When InGa$_{2}$N$_{2}$Sb in P3m1 is calculated with PET-MAD-S 1.6 (machine-learned potential), the enthalpy of formation is -0.31 eV/atom. When Ga$_{2}$PBr in P$\bar{6}$m2 is calculated with MACE-MPA-0 (machine-learned potential) (remark: doubtful: it includes the strain energy of another functional's geometry), the enthalpy of formation is -0.29 eV/atom. We ran PBEsol on ZnCdC$_{2}$O$_{6}$ in R$\bar{3}$ and found that its enthalpy of formation is -1.45 eV/atom. When TaTiRu$_{2}$Co$_{2}$ in Imm2 is calculated with PBEsol, the enthalpy of formation is -0.21 eV/atom. When Fe$_{2}$CoMnNi$_{4}$ in Pmmm is calculated with PBEsol, the enthalpy of formation is -0.02 eV/atom. We ran r2SCAN on ordered Zr$_{0.25}$Hf$_{0.75}$O$_{2}$ in P2/m and found that its enthalpy of formation is -3.74 eV/atom. We ran PBE on Mn3PtRu2Sb3 in P3m1 (remark: doubtful: it includes the strain energy of another functional's geometry) and found that its enthalpy of formation is -0.07 eV/atom. When In$_{3}$P$_{2}$As in Cm (Cm order with 50% unlike pairs) is calculated with PBEsol, the enthalpy of formation is -0.20 eV/atom. We ran PBEsol on FeCoNi2B2 in Fmm2 and found that its enthalpy of formation is -0.31 eV/atom. When ordered Mg$_{0.4}$Zn$_{0.6}$O in Cm is calculated with SevenNet-l3i5 (machine-learned potential), the enthalpy of formation is -1.91 eV/atom. We ran LDA on Hf5S2Se8 in P-3m1 (remark: doubtful: it includes the strain energy of another functional's geometry) and found that its enthalpy of formation is -1.39 eV/atom. When ordered Sn$_{0.125}$Ge$_{0.875}$Se in Cm is calculated with optB88-vdW, the enthalpy of formation is -0.33 eV/atom. We ran PET-MAD-S 1.6 (machine-learned potential) on Ga$_{5}$N$_{4}$As in I$\bar{4}$m2 and found that its enthalpy of formation is -0.45 eV/atom. When H$_{12}$CuSnN$_{2}$O$_{6}$ in P$\bar{1}$ is calculated with rev-vdW-DF2, the enthalpy of formation is -0.87 eV/atom. When Zr$_{8}$C$_{3}$N$_{5}$ in C2/m (C2/m order with 46% unlike pairs) is calculated with PBEsol, the enthalpy of formation is -1.60 eV/atom. We ran SevenNet-l3i5 (machine-learned potential) on lithium bismuthate in R$\bar{3}$c and found that its enthalpy of formation is -1.18 eV/atom.